Simulation summary

With r2SCAN+rVV10, we obtain for a monoclinic InGa2AlO6(001) slab (C2/c) (7.8 Å slab) an electron affinity (EA) of 4.69 eV.
With SOGGA, we obtain for a Cu-for-Ni substitution (Cu_Ni) (site 2 of 7) in monoclinic PdNi7Ge4 (Pm) (1/14 substitution) a ΔE_sub of 0.66 eV.
With r²SCAN, we obtain for a trigonal Fe7Co2(0001) slab (P-3m1) (7.3 Å slab) a net spin moment of 2.62 μ_B/atom.
Calculations on a monoclinic Sr4BiBr5(100) slab (C2/m) (9.2 Å slab) with r²SCAN yield an ionization potential of 3.52 eV.
With HSEsol, we obtain for a trigonal Li2TeF6(10-11) slab (P-31m) (9.6 Å slab) a theoretical minimum direct band gap of 5.351 eV.
With r²SCAN, we obtain for an O-for-N substitution (O_N) in tetragonal MgY2AlN (P4/mmm) (1/8 substitution) a lattice parameter along the a axis of 4.788 angstrom, a cell parameter along the c axis of 4.302 angstrom, a doped-site bond distance d_avg, averaged over the 6 nearest neighbours of 2.345 angstrom and a volumetric strain based on volume per atom of -0.193 %.
Calculations on Ti5CN4 (I4/mmm) with PET-MAD-S 1.6 (machine-learned potential) yield a bulk modulus of 249 GPa.
With DD-PBE0, we obtain for a Bi-for-Ge substitution (Bi_Ge) in rhombohedral Zn2GeO4 (R-3) (1/6 substitution) a theoretical energy gap between occupied and unoccupied states of 2.485 eV, a net magnetic moment of the simulation cell (spin only) of 1 μB and a largest local magnetic moment (spin contribution) of 0.303 μB.
With BEEF-vdW, we obtain for a rhombohedral La2PTe(11-20) slab (R3m) (8.5 Å slab) (remark: doubtful: it includes the strain energy of another functional's geometry) a surface energy of 0.93 J/m².
Calculations on the (101) surface of Zr6C2N (P42/mnm) (9.5 Å film) with BEEF-vdW yield an electron work function of 3.38 eV.
With r²SCAN, we obtain for the (110) surface of ScAgZn2 (F-43m) (4.5 Å film) a mean nearest-neighbor separation of 2.727 angstrom, a vertical distance between the film's topmost and bottommost nuclei of 2.915 angstrom and a shortest interatomic distance of 2.719 angstrom.
With r2SCAN+D3(BJ)-ATM, we obtain for a monoclinic Na2ZnPH(010) slab (P21/m) (9.9 Å slab) a surface energy of 0.69 J/m².